First-principles data

- Sr2SnSbP (P21/m), holes: HSE06 with spin–orbit coupling Seebeck coefficient (1e+18 cm⁻³ doping, 300 K) 604 μV/K, Seebeck coefficient (1e+19 cm⁻³ doping, 300 K) 406 μV/K, Seebeck coefficient (1e+20 cm⁻³ doping, 300 K) 211 μV/K, Seebeck coefficient (1e+21 cm⁻³ doping, 300 K) 35 μV/K
- GdV(PO4)2 (C2): r²SCAN+U max. phonon frequency 1190 cm^-1, highest long-wavelength LO phonon frequency ωLO 1180 cm^-1, centroid of the phonon DOS 486 cm^-1, first-moment Debye temperature 933 K, width of the largest phonon bandgap 234 cm^-1, ZPE 90.4 meV/atom
- MgNiSi2O6 (C2/c): r²SCAN+U energy above hull (E_hull) 14 meV/atom, mass density 3.89 g/cm^3
- PbCu2O2 (C2/c): r2SCAN ion-clamped dielectric constant 7.98, ionic dielectric constant ε_ion 8.63, index of refraction 2.82, optical anisotropy Δn 0.142, reflectance R (hν < Eg) 0.228, αe 12.6 Å³ per formula unit
- Hf2Ru3Sb2 (R3m), at 600 K: r2SCAN third- to second-order force ratio F3/F2 in percent at classical thermal displacements 17, % of heat-carrying phonon scattering from 4ph processes 6, Wigner coherence term as a percentage of total κL 3
- AlCrRhO6 (P42nm): r2SCAN r.m.s. amplitude of thermal vibration of O along the c-axis at T = 298 K 0.060 Å, 298 K rms displacement ⟨u_⊥c²⟩^(1/2) of oxygen atoms 0.068 Å
- MoCr2Si6 (C222): r2SCAN highest polar longitudinal optical phonon frequency 498 cm^-1
- alpha-La2S3: HSE06 with spin–orbit coupling Seebeck coefficient α at 900 K without doping -562 μV/K
- Ba2SiS4 (P21/m): r²SCAN+rVV10 distance between the nearest silicon and sulfur atoms 2.11 Å, distance between the nearest barium and sulfur atoms 3.09 Å
- Rb2MgH4 (Pnma): HSE06 ion-clamped dielectric constant 2.67, index of refraction 1.63, optical anisotropy Δn 0.011, reflectance R (hν < Eg) 0.058, αe 12.2 Å³ per formula unit
- RbCa(NH2)3 (C2/c): r2SCAN energy above hull (E_hull) 0.0 meV/atom, cohesion energy 3.42 eV atom⁻¹, mass density 2.23 g/cm^3
- SnNbF7 (P21/m): r²SCAN+rVV10 calculated minimum direct band gap with spin-orbit coupling 3.56 eV